Computed values

r2SCAN ΔSCF on r2SCAN+rVV10 geometries gives a surface Hf atom (bonded to 3 O and 4 F, and to N of the adsorbate; 2.1 Å below the adsorbate-free surface's top heavy atom) beside intact adsorbed pyridine on fluorinated monoclinic HfO2(-111), with 18.3 F per nm² (coverage 0.76 per nm²) (remark: its lab check passed, but had no case like this; the surface is metastable, as it has a lower form; a bond of the surface opens; less sure for a transition metal in a compound) a Hf 4f7/2 core-level shift with respect to the substrate line of 0.88 eV, a Hf 4f7/2 XPS shift due to initial-state effects, measured from the substrate's own peak of 0.71 eV and a final-state term of ΔE<sub>B</sub>(Hf 4f7/2) relative to the substrate peak of 0.17 eV.